First-principles data

## p(2×2)-O/Ir(111) (0.25 ML, fcc hollow), C atom (bonded to 2 H, and to 3 Ir of the surface) of intact adsorbed CH2, coverage 0.98 per nm²
r2SCAN+rVV10 results
remark: partly dissociated, with a bond stretched by over 18%; at best metastable, as a reacted form is lower
shortest bond length C-H: 1.09 Å
longest bond length C-H: 1.28 Å
shortest bond length C-Ir (to the surface): 2.01 Å
longest bond length C-Ir (to the surface): 2.18 Å
height above the adsorbate-free surface's top heavy atom: 0.2 Å

## low-cristobalite SiO2 (101) facet terminated by single silanols at 4.9/nm², C atom (in C9H16HfN2; bonded to 3 H and N; one of 3 alike) of the adsorbed product of the step O-Hf(C5H5)(NMe2)2* + H → O-Hf(C5H5)(NMe2)(NMeCH2)* + H2 (earlier: HfCp(NMe2)3 binds at O-H and loses NMe2 as HNMe2), coverage 0.61 per nm²
r2SCAN+rVV10 results
remark: the product may have lower forms
shortest bond length C-H: 1.09 Å
longest bond length C-H: 1.10 Å
bond length C-N: 1.46 Å
height above the adsorbate-free surface's top heavy atom: 3.1 Å

## pristine ruthenium (0001) substrate, C atom (bonded to 2 H and 2 C; one of 2 alike) of intact adsorbed (benzene)(1,3-cyclohexadiene)ruthenium, coverage 0.99 per nm²
r2SCAN+rVV10 results
remark: partly dissociated, with a bond stretched by over 18%; at best metastable, as a reacted form is lower
shortest bond length C-H: 1.09 Å
longest bond length C-H: 1.10 Å
shortest bond length C-C: 1.52 Å
longest bond length C-C: 1.53 Å
height above the adsorbate-free surface's top heavy atom: 4.4 Å

## clean, distorted cubic TaN(100) surface, C atom (bonded to 3 H and N; one of 2 alike) of intact adsorbed SiMe3(NMe2), coverage 0.65 per nm²
r2SCAN+rVV10 results
remark: the thin slab distorts; the surface is metastable, as it has a lower form; at best metastable, as a reacted form is lower
shortest bond length C-H: 1.09 Å
longest bond length C-H: 1.10 Å
bond length C-N: 1.49 Å
height above the adsorbate-free surface's top heavy atom: 2.2 Å

## bare α-Al2O3 (0001) substrate, C atom (bonded to 3 H and C; 2.7 Å above the adsorbate-free surface's top heavy atom) of intact adsorbed Ru(EtCp)2, coverage 0.73 per nm²
r2SCAN+rVV10 results
shortest bond length C-H: 1.09 Å
longest bond length C-H: 1.10 Å
bond length C-C: 1.53 Å

## hydroxylated β-Ga2O3(010) (5.8 terminal OH/nm², 5.8 bridging OH/nm²), C atom (in C6H18HfN3; bonded to 3 H and N; one of 6 alike) of the adsorbed product of the step O-H* + Hf(NMe2)4 → O-Hf(NMe2)3* + HNMe2, coverage 0.73 per nm²
r2SCAN+rVV10 results
remark: the product may have lower forms
shortest bond length C-H: 1.09 Å
longest bond length C-H: 1.10 Å
bond length C-N: 1.44 Å
height above the adsorbate-free surface's top heavy atom: 3.1 Å

## gaseous trimethylaluminium dimer (Al2Me6), C atom (bonded to 3 H and 2 Al; one of 2 alike), isolated molecule
r2SCAN+rVV10 results
shortest bond length C-H: 1.09 Å
longest bond length C-H: 1.10 Å
bond length C-Al: 2.13 Å

## pristine molybdenum (110) substrate, C atom (in C4H9S; bonded to 3 H and C) of reacted BuSH (split into C4H9S (on Mo) and H (on Mo)), coverage 0.89 per nm²
r2SCAN+rVV10 results
remark: other products may be lower
shortest bond length C-H: 1.09 Å
longest bond length C-H: 1.10 Å
bond length C-C: 1.52 Å
height above the adsorbate-free surface's top heavy atom: 4.1 Å

## gaseous trimethylamine (NMe3), C atom (bonded to 3 H and N; one of 3 alike), isolated molecule
r2SCAN+rVV10 results
shortest bond length C-H: 1.09 Å
longest bond length C-H: 1.11 Å
bond length C-N: 1.45 Å

## clean (-111)-oriented monoclinic HfO2 surface, C atom (in C5H7O2; bonded to 3 H and C; one of 2 alike) of reacted acetylacetone (enol) (split into C5H7O2 (on Hf) and H (on O)), coverage 0.76 per nm²
r2SCAN+rVV10 results
remark: other products may be lower
shortest bond length C-H: 1.09 Å
longest bond length C-H: 1.10 Å
bond length C-C: 1.50 Å
height above the adsorbate-free surface's top heavy atom: 2.3 Å

## bare TiN(100), C atom (bonded to 2 H, O and C) of intact adsorbed EtOH, coverage 0.86 per nm²
r2SCAN+rVV10 results
shortest bond length C-H: 1.09 Å
longest bond length C-H: 1.10 Å
bond length C-O: 1.44 Å
bond length C-C: 1.51 Å
height above the adsorbate-free surface's top heavy atom: 3.1 Å

## pristine NiAl (110) facet, C atom (bonded to 2 H, C and Al, and to Al of the surface) of intact adsorbed AlEt3, coverage 1.08 per nm²
r2SCAN+rVV10 results
shortest bond length C-H: 1.10 Å
longest bond length C-H: 1.11 Å
bond length C-C: 1.53 Å
bond length C-Al: 2.23 Å
bond length C-Al (to the surface): 2.19 Å
height above the adsorbate-free surface's top heavy atom: 2.5 Å